r2SCAN with HSE06 band edges predicts that TaS₂ deposited on AlGaN₂(0001) (remark: this method failed its lab check) has an electron Schottky barrier of 0.42 eV and a hole Schottky barrier of 3.77 eV. r2SCAN+rVV10 with HSE06 band edges predicts that the HoS(100)/BaH₂(100) interface (remark: this method failed a lab check: a barrier's change between two metals on one substrate; 4f levels left out) has an electron Schottky barrier of 0.58 eV. r2SCAN+rVV10 with HSE06 band edges predicts that monolayer Bi₂Se₃ supported on TiC(100) (remark: this method failed a lab check: a barrier's change between two contacts, against spectra) has an electron Schottky barrier of -0.819 eV. r2SCAN+rVV10 with HSE06 band edges gives Sn(100) on SiO2(111) (α-cristobalite structure) an electron Schottky barrier of 2.38 eV. r2SCAN with HSE06 band edges gives Y₃Au₂ deposited on InAlAs₂(001) (remark: this method failed its lab check) an electron Schottky barrier of 0.17 eV. r2SCAN+rVV10 with HSE06 band edges predicts that Pa-3 PdAs2(111) on R-3m GeSb2Te4(0001) (remark: this method failed a lab check: a barrier's change between two metals on one substrate) has an electron Schottky barrier of -0.09 eV and a hole Schottky barrier of 0.21 eV. r2SCAN+rVV10 with HSE06 band edges predicts that LiTaO₃(11−20) covered by Pt(111) has an electron Schottky barrier of 2.04 eV. r2SCAN+rVV10 with HSE06 band edges predicts that monolayer Bi2Se3 on TaC(100) (remark: the sheet didn't stay whole; this method failed a lab check: a barrier's change between two contacts, against spectra) has an electron Schottky barrier of -1.037 eV. r2SCAN+rVV10 with HSE06 band edges predicts that monolayer Bi₂Se₃ supported on Sc(0001) (remark: the sheet didn't stay whole; this method failed a lab check: a barrier's change between two contacts, against spectra) has an electron Schottky barrier of -0.528 eV. r2SCAN+rVV10 with HSE06 band edges predicts that YAlO₃(010) covered by TiAl(101) has an electron Schottky barrier of 3.30 eV. r2SCAN+rVV10 with HSE06 band edges predicts that monolayer PbI₂ supported on Ti(11-20) (remark: the sheet didn't stay whole; this method failed a lab check: a barrier's change between two contacts, against spectra) has an electron Schottky barrier of 1.23 eV. r2SCAN+rVV10 with HSE06 band edges gives the NbP(001)/orthorhombic BiVO₄(010) interface (remark: this method failed a lab check: a barrier's change between two metals on one substrate) an electron Schottky barrier of 0.52 eV. r2SCAN with HSE06 band edges predicts that TiAl deposited on InGaAs₂(110) (remark: this method failed a lab check: a barrier's change between two contacts on one III–V crystal; this method failed a lab check: a barrier's change between two nitrides or other such compounds on Si or Ge) has an electron Schottky barrier of -0.10 eV. r2SCAN+rVV10 with HSE06 band edges gives the δ-NbN(100)/Bi₁₂GeO₂₀(100) interface (remark: this method failed a lab check: a barrier's change between two metals on one substrate) an electron Schottky barrier of 0.68 eV. r2SCAN+rVV10 with HSE06 band edges gives the Ni₃S₂(10-11)/FeSe₂(101) interface (remark: this method failed a lab check: a barrier's change between two metals on one substrate) an electron Schottky barrier of 0.65 eV and a hole Schottky barrier of 0.90 eV. r2SCAN+rVV10 with HSE06 band edges predicts that monolayer BiOI supported on ZrSiS (remark: this method failed a lab check: a barrier's change between two contacts, against spectra) has an electron Schottky barrier of -0.068 eV. r2SCAN with hybrid band edges gives the TiO₁.₇₁N₀.₁₉–Ge₇Sn interface (remark: a learned potential made the glass; this method failed its lab check) a CBO (TiO1.71N0.19 relative to Ge7Sn) of 1.462 eV. r2SCAN with hybrid band edges gives the Sr₀.₇Sc₀.₃O₁.₁₅–4H-SiC interface (remark: a learned potential made the glass; this method failed a lab check: barrier for electrons) a CBO (Sr₀.₇Sc₀.₃O₁.₁₅ relative to 4H-SiC) of -0.008 eV. r2SCAN+rVV10 with HSE06 band edges gives the TiN(100)/Bi₂Se₃O₁₀(11-1) interface (remark: this method failed a lab check: a barrier's change between two metals on one substrate) an electron Schottky barrier of 0.31 eV. r2SCAN+rVV10 with HSE06 band edges predicts that the Cr(100)/PdSe₂(001) interface (remark: this method failed a lab check: a barrier's change between two metals on one substrate) has an electron Schottky barrier of 0.39 eV. r2SCAN+rVV10 with HSE06 band edges predicts that the Hf(0001)/PbClF(001) interface (remark: this method failed a lab check: a barrier's change between two metals on one substrate) has an electron Schottky barrier of 1.01 eV. r2SCAN+rVV10 with HSE06 band edges gives the HoAs(100)/PbF₂(110) interface (remark: this method failed a lab check: a barrier's change between two metals on one substrate; 4f levels left out) an electron Schottky barrier of 0.82 eV. r2SCAN+rVV10 with HSE06 band edges gives the NiS(11-20)/GdVO₄(110) interface (remark: this method failed a lab check: a barrier's change between two metals on one substrate; 4f levels left out) an electron Schottky barrier of 0.90 eV and a hole Schottky barrier of 3.56 eV. r2SCAN with hybrid band edges gives amorphous Al0.9Ba0.1O1.05N0.26 on 4H-SiC (remark: a learned potential made the glass; this method failed a lab check: barrier for electrons) a CBO (Al₀.₉Ba₀.₁O₁.₀₅N₀.₂₆ relative to 4H-SiC) of 0.611 eV.